{"compound": "Ni₂In₃(101̄0) [P3̄m1]/BeSiN₂(010) [Pna2₁] contact", "method": "r2SCAN+rVV10 with HSE06 band edges", "remark": "this method failed a lab check: a barrier's change between two metals on one substrate", "n-type Schottky barrier height [eV]": 3.70, "p-type Schottky barrier height [eV]": 2.80}